DFT results

Calculations on MgYAg6 [C2/m] with PBEsol yield an energy of formation of -0.2 eV/atom.